Simulation summary

rev-vdW-DF2 predicts that an AbC AcB-stacked antiparallel heterobilayer of MgCl$_2$ on PtSe$_2$ (site letters run upward, cations lowercase and anions uppercase, layers constrained to equal in-plane lattice constants) (remark: not checked against measurements) has a valence band maximum with respect to the top-surface vacuum level of -5.598 eV and a conduction band minimum relative to the top vacuum level of -4.314 eV.

rev-vdW-DF2 predicts that monolayer PtS2 on a polar monolayer of α-In2Se3-type Ga2Te3 (2×2 on √3×√3 cells, rotated by 30°, the polar layer strained to fit, the polar layer's dipole towards PtS2, which lies on its fourfold side) (remark: not checked against measurements; rough, as the gap is nearly or fully closed) has a valence band maximum with respect to the top-surface vacuum level of -4.861 eV and a conduction band minimum relative to the top vacuum level of -4.847 eV.

HSE06 on r²SCAN+rVV10 geometries predicts that an α-In2Se3-type monolayer of AlGaSeTe2 (Te-Al-Se-Ga-Te from the bottom) (the polar form is the one with its fourfold metal below, in the reversed form with its fourfold metal above, on the polar form's lattice) (remark: not checked against measurements; the polar form is unstable) has a valence band maximum at the Γ point with respect to the top-surface vacuum level of -4.661 eV and a CBM at M vs. vacuum (top surface) of -3.257 eV.

optB86b-vdW gives a bilayer of BiTeI (Te-Bi-I from the bottom) in AbC AbC stacking (sites lettered from the bottom, anions in capitals) (remark: not checked against measurements) a valence band maximum with respect to the top-surface vacuum level of -6.017 eV and a conduction band minimum relative to the top vacuum level of -4.808 eV.

optB86b-vdW gives a bilayer of PtSSe (S-Pt-Se from the bottom) in AbC AbC stacking (stacking sequence read from the bottom up, capital letters denote anions) (remark: not checked against measurements) a valence band maximum with respect to the top-surface vacuum level of -4.885 eV and a conduction band minimum relative to the top vacuum level of -4.395 eV.

rev-vdW-DF2 with spin-orbit coupling predicts that an antiparallel bilayer of GaSe-type AlTe in AbbA BaaB stacking (stacking sequence read from the bottom up, capital letters denote anions) (remark: not checked against measurements) has an E$_{VBM}$ relative to the top-surface vacuum level, at k = Γ + 0.08(K − Γ) of -5.153 eV, a share of the VBM partial charge density in layer 1 from the bottom of 50 %, a share of the VBM partial charge density in layer 2 from the bottom of 50 %, a conduction band minimum at K relative to the top vacuum level of -3.838 eV, a share of the CBM partial charge density in layer 1 from the bottom of 50 % and a share of the CBM partial charge density in layer 2 from the bottom of 50 %.

r²SCAN+rVV10 predicts that a SiGeSeTe monolayer of the SnS structure type whose top side carries Si and Se and whose bottom side carries Ge and Te (optimized after seeding polar displacements) (remark: not checked against measurements; another form is lower than the polar one) has an E$_{VBM}$ − E$_{vac}$,above at k = 0.76·ΓX of -4.827 eV and a conduction band minimum relative to the vacuum above (at 0.06 of the way from Y to S) of -3.806 eV.

r²SCAN+rVV10 gives an antiparallel bilayer of GaSe-type AlS on GaS in AbbA CbbC stacking (site letters run upward, cations lowercase and anions uppercase, layers constrained to equal in-plane lattice constants) (remark: not checked against measurements) an E$_{VBM}$ relative to the top-surface vacuum level, at k = Γ + 0.20(K − Γ) of -6.192 eV, a share of the VBM partial charge density in layer 1 from the bottom of 55 %, a share of the VBM partial charge density in layer 2 from the bottom of 46 %, a CBM at M vs. vacuum (top surface) of -4.060 eV, a share of the CBM partial charge density in layer 1 from the bottom of 6 % and a share of the CBM partial charge density in layer 2 from the bottom of 94 %.

r²SCAN+rVV10 predicts that a 6L WS$_2$ stack with AbA BcB AbA CaC AbA BcB stacking (stacking sequence read from the bottom up, capital letters denote anions) (remark: not checked against measurements) has a valence band maximum at the Γ point with respect to the top-surface vacuum level of -5.357 eV, a share of the VBM partial charge density in layer 1 from the bottom of 7 %, a share of the VBM partial charge density in layer 2 from the bottom of 29 %, a share of the VBM partial charge density in layer 3 from the bottom of 32 %, a share of the VBM partial charge density in layer 4 from the bottom of 19 % and a share of the VBM partial charge density in layer 5 from the bottom of 11 %.

HSE06 on r²SCAN+rVV10 geometries gives AbC BaC-stacked ZrSSe on ZrSe$_2$, with ZrSSe ordered S-Zr-Se from the bottom (site letters run upward, cations lowercase and anions uppercase, layers constrained to equal in-plane lattice constants) (remark: not checked against measurements) a valence band maximum at the Γ point with respect to the top-surface vacuum level of -6.200 eV, a share of the VBM partial charge density in layer 1 from the bottom of 99 %, a share of the VBM partial charge density in layer 2 from the bottom of 1 %, a CBM at M vs. vacuum (top surface) of -5.118 eV, a share of the CBM partial charge density in layer 1 from the bottom of 100 % and a share of the CBM partial charge density in layer 2 from the bottom of 0.00 %.

r²SCAN+rVV10 predicts that a Janus MoSSe homobilayer with atomic sequence Se-Mo-S-S-Mo-Se and stacking sequence AbA BcB from bottom to top (under -4% biaxial strain, stacking listed bottom to top, anions in uppercase) (remark: not checked against measurements) has a valence band maximum at the Γ point with respect to the top-surface vacuum level of -5.182 eV, a share of the VBM partial charge density in layer 1 from the bottom of 48 %, a share of the VBM partial charge density in layer 2 from the bottom of 52 %, a CB edge position (0.53 of the way from the zone centre to K) vs. top vacuum level of -3.837 eV, a share of the CBM partial charge density in layer 1 from the bottom of 59 % and a share of the CBM partial charge density in layer 2 from the bottom of 41 %.

r²SCAN+rVV10 predicts that a bilayer of GaSe-type Ga2SSe (Se-Ga-Ga-S from the bottom) on SnS2 in AbC AbbA stacking (site letters run upward, cations lowercase and anions uppercase, layers constrained to equal in-plane lattice constants) (remark: not checked against measurements) has an E$_{VBM}$ relative to the top-surface vacuum level, at k = Γ + 0.24(K − Γ) of -6.297 eV, a share of the VBM partial charge density in layer 1 from the bottom of 7 %, a share of the VBM partial charge density in layer 2 from the bottom of 93 %, a CBM at M vs. vacuum (top surface) of -5.348 eV, a share of the CBM partial charge density in layer 1 from the bottom of 98 % and a share of the CBM partial charge density in layer 2 from the bottom of 2 %.